Computed values

Calculations on an O atom (bonded to C) of gaseous trifluoroacetic acid (CF3COOH) (one molecule in free space) with r2SCAN on r2SCAN+rVV10 geometries yield a Bader effective charge of oxygen in the ground state of -1.14 e and a Bader charge on O in the core-hole state, including the charge of the hole of -0.62 e. Calculations on an M-phase (P21/c) ZrO2 (010) film with 6 layers of metal ions and vacuum on both sides (1 HCl adsorbed on each surface per 27 Å² cell) with one-shot HSE06 on r2SCAN+rVV10 orbitals and geometries (remark: not checked against measurements; sensitive to the arrangement of H; the k-mesh can miss a band edge) yield a mean ionization potential (IP) of the top and bottom surfaces of 8.72 eV, an electron affinity averaged over both surfaces of 3.64 eV and a computed VBM–CBM gap (counting any surface states) of 5.08 eV. With harmonic transition-state theory on r2SCAN+rVV10//rev-vdW-DF2, we obtain for decomposition of adsorbed CHNC to adsorbed CH and adsorbed CN on the Rh(111) surface (remark: the same calculation in rev-vdW-DF2 missed its lab check on barriers; the slab's lower magnetic state isn't used) a log10 of the rate constant of the forward reaction in s⁻¹ at 200 °C of 7.4, a log10 of the rate constant of the forward reaction in s⁻¹ at 300 °C of 8.5, a log10 of the rate constant of the forward reaction in s⁻¹ at 400 °C of 9.2 and a log10 kb (s⁻¹ per site, unit coverages) at 300 °C of 0.1. With optB88-vdW//rev-vdW-DF2, we obtain for the reaction CH2NH2* → CH2NH* + H* on N/Ti-terminated TiN(100) (remark: the same calculation in rev-vdW-DF2 missed its lab check) an Ea from the adsorbed reactant of 1.30 eV. Calculations on Sr-doped, O-deficient anatase TiO2 (2 Sr_Ti + 2 V_O in 8 f.u.) (fully optimized lattice, most stable atomic arrangement found) with HSE06 on r2SCAN+rVV10 geometries (remark: the same calculation in r2SCAN+rVV10 missed its lab check; the rutile cell is probably only metastable; the rutile cell is partly reconstructed; functionals give different forms of the rutile cell; the anatase cell is probably only metastable; the anatase cell is partly reconstructed; these methods wrongly put other TiO2 phases below rutile) yield an E − E_rutile of -137.8 meV per formula unit. Calculations on Ge-Ge bond cleavage in GeH2(OH)-GeH3 (a cluster model of germanium) by HF2⁻ in aqueous solution (direct mechanism with no adduct intermediate, 3 additional explicit waters, etchant concentration 1 mol/L) with ωB97M-V/SMD//B3LYP-D4 (remark: this method missed its lab check) yield an electronic energy of the pre-reaction complex with respect to the separated reactants of -31.2 kJ mol⁻¹, an electronic energy ΔE of the intermediate (scissile bond broken, incoming group attached to the center) with respect to the free reactants of 61.0 kJ mol⁻¹, an Eel(TS2, H transfer) − Eel(separated reactants) of 68.8 kJ mol⁻¹ and a relative electronic energy of the product complex (separated reactants set to zero) of -56.4 kJ mol⁻¹. With LAK on r2SCAN geometries, we obtain for an H atom (neighbours In at 1.72 Å (which has 4 O), In at 2.12 Å (3 O); nearest O at 2.83 and 3.07 Å) at an O vacancy holding one H (charge -1; as H on metal; the missing O was bonded to 2 In and 1 Zn; nearest metals In at 1.9 Å, Zn at 2.2 Å, In at 2.2 Å, Ga at 3.3 Å and Ga at 3.6 Å) in InGaZnO4 in the amorphous state (remark: such values missed their lab check, which had only other elements; a learned potential made the glass; it may ionize in a larger cell; metals trap two of the electrons, and in HSE06 such forms are almost never as stable as charge +1; includes a lasting rearrangement of the glass) an electric quadrupole coupling constant C_Q of the ²H nucleus of 0.082 MHz and an EFG asymmetry parameter η of 0.06. With r2SCAN+rVV10, we obtain for polar Pca2₁ ZrO2 containing Y on 6.25% of cation sites together with compensating O-site vacancies on 1.56% of O sites ((001)-oriented film at -2% epitaxial strain, biaxial, one Zr30Y2O63 special quasirandom structure, uniform switching in which polar layers become spacers and vice versa) a mean anion displacement between the two polarization states, relative to the cations of 0.549 Å and a path-averaged Z* per anion of -2.05 e. With HSE06 on r2SCAN+rVV10 geometries, we obtain for Al,Ti-codoped polar orthorhombic (Pca2_1) HfO2 with Al on 12.5% and Ti on 6.25% of the cation sites and compensating vacancies on 3.12% of the O sites (stress-free, single Hf26Al4Ti2O62 special quasirandom structure, collective polarization reversal through the nonpolar tetragonal intermediate) (remark: the polar phase is strongly distorted; includes an atom's hop to another site; the tetragonal structure is distorted) a computed VBM–CBM gap (at the transition state) of 4.61 eV. Calculations on interstitial Si in CuAu-I Ga0.5Al0.5As (ordered phase of the alloy) with DD-RSH-CAM (remark: a charge may not be stable; a lower state may be missing; the guest may have taken a host atom's site; this method missed its lab check) yield a (4+/2+) CTL above the VBM of 0.22 eV and a (4+/2+) CTL below the CBM of 1.81 eV. Calculations on a free-standing 1.29 nm thick (100) film of NiAl (Pm-3m) (9 atomic layers, both faces Al-terminated, with 6.1 N atoms/nm² adsorbed in an ordered layer on the top face) with RPBE on rescaled r2SCAN geometries yield a Fermi-level DOS normalized per conductor atom of 0.522 states/(eV atom). With rev-vdW-DF2, we obtain for O at a subsurface interstitial site of Si-terminated tetragonal MoSi2(112) (O coverage 4.8 atoms/nm² (4 per cell), most weakly bound atom at its most stable subsurface site within 2.15 Å of the surface, the rest staying adsorbed) a max. host atom displacement (combined effect of all O in the cell) of 1.20 Å and a substrate deformation energy per supercell caused by all its O atoms of 2.68 eV. With scalar-relativistic r2SCAN, we obtain for a neutral He atom interacting with a neutral Lu atom in vacuum (lowest-lying state found, central collision (b = 0), energy in the centre-of-mass frame) (remark: not checked against measurements) a minimum approach distance at an energy of 1000 eV of 0.2939 Å and a minimum approach distance at an energy of 3000 eV of 0.1811 Å. With RPBE on rescaled r2SCAN geometries, we obtain for a substrate-free layer, 1.12 nm thick, parallel to the (111) plane of AlRu (Pm-3m) (13 atomic layers, Al-terminated on both sides, ordered Cl adlayer of 6.5 atoms/nm² on the top surface) a Fermi-level DOS normalized per conductor atom of 1.02 states/(eV atom). Calculations on the step in which adsorbed CH2CO and adsorbed O react to give adsorbed CHCO and adsorbed OH on Ni(111) with RPBE//rev-vdW-DF2 yield an activation energy relative to the separately adsorbed reactants of 1.07 eV. Calculations on P replacing Al in wurtzite AlN (charge state -2, off-center P, free-carrier scattering neglected, defect concentration 1×10²⁰ cm⁻³) with r2SCAN + T-matrix and Boltzmann transport (remark: this method missed its lab check on dopants that give free carriers; the defect's scattering is probably a little low) yield a mode-averaged phonon-defect scattering rate at ν = 2 THz of 7.5 ns⁻¹, a mode-averaged phonon-defect scattering rate at ν = 3 THz of 260 ns⁻¹, a mode-averaged phonon-defect scattering rate at ν = 4 THz of 81 ns⁻¹, a mode-averaged phonon-defect scattering rate at ν = 6 THz of 160 ns⁻¹, a mode-averaged phonon-defect scattering rate at ν = 8 THz of 200 ns⁻¹ and a mode-averaged phonon-defect scattering rate at ν = 12 THz of 180 ns⁻¹.